{"compound": "4-atom iron nucleus on the clean GaN(10-10) surface", "system": "most stable configuration found, no reaction with the surface", "method": "HSE06+D3(BJ)//r2SCAN+rVV10", "remark": "the same calculation in r2SCAN+rVV10 missed its lab check; rests on an intact structure that is metastable against reacting with the surface; the flat form isn't level", "binding energy per atom relative to free atoms (positive = bound) [eV]": 2.80, "ΔE of fission into supported clusters of size 2 and 2 [eV]": 1.62}